SnCuTi (P6₃mc) by DFT (r2SCAN) → volume 17 Å³ per atom
NiVB₃ (Cmcm), element: Ni by r2SCAN, harmonic → lowest optical phonon at Γ (negative if imaginary) by r2SCAN 155 cm⁻¹, highest phonon at Γ without the LO shift by r2SCAN 942 cm⁻¹, lowest phonon among the waves that double the cell (negative if imaginary) by r2SCAN 86 cm⁻¹, most imaginary phonon (negative, or 0 if there is none) by r2SCAN 0 cm⁻¹, top of the phonon spectrum by r2SCAN 952 cm⁻¹, mean phonon frequency by r2SCAN 482 cm⁻¹
RuWTa₂ (Fm3̄m) by DFT (PBEsol) → phonon-limited resistivity at 300 K along the best direction, with spin-orbit coupling 10.66 μΩ cm, ratio of the highest to the lowest resistivity by direction, with spin-orbit coupling 1, phonon-limited resistivity at 77 K by Ziman's formula, with spin-orbit coupling 1.46 μΩ cm, rise of the phonon-limited resistivity with temperature at 300 K, with spin-orbit coupling 0.37 % per K, Drude lifetime of the electrons at 300 K, with spin-orbit coupling 37.0 fs, plasma energy in PBEsol, with spin-orbit coupling 3.52 eV
MnWP₂ (P6₃/mmc) by r2SCAN, by a search for non-collinear orders → net moment with spins free to turn 0.00 μB per formula unit
IrSiAs (Pmn2₁) by hybrid DFT (HSE06) → calculated band gap 0.3 eV
TiGePo (P4/nmm) by DFT (PBEsol) → phonon-limited resistivity at 300 K along the best direction 15.45 μΩ cm, ratio of the highest to the lowest resistivity by direction 9.45, phonon-limited resistivity at 77 K by Ziman's formula 2.86 μΩ cm, rise of the phonon-limited resistivity with temperature at 300 K 0.38 % per K, Drude lifetime of the electrons at 300 K 24.7 fs, plasma energy in PBEsol 3.00 eV
wurtzite-stannite Cu2ZnGeS4 (Pmn21) by DFT (r2SCAN) → electronic permittivity 7.70 [lab value: Cu2ZnGeS4 (phase not stated): electronic permittivity = 6.3 (Sellmeier extrapolation to infinite wavelength, spectroscopic ellipsometry)]
WTiO₂F₆ (Amm2) by r2SCAN+rVV10 → static permittivity 27
VCoB3 (Cmcm) by a learned potential, quasi-harmonic to first order, on a structure that the potential relaxed and DFT didn't → thermal expansion along c at 300 K by a learned potential 4.7 10⁻⁶/K
ZnCuSrH (P4/nmm) by DFT (r2SCAN) → density 4.82 g/cm³, cohesive energy 2.62 eV/atom, states at Fermi level 0.33 per eV per atom
Na2ThP2 (P-3m1) by DFT (r2SCAN) → calculated band gap 1.7 eV
CuKSe (P6₃/mmc) by DFT (r2SCAN) → hole mass in the heaviest direction 10.32 mₑ, density-of-states mass of the holes 1.46 mₑ, holes' distance to the next band at their edge 0.00 eV, holes' least distance to the next band, among the states near their edge 0.00 eV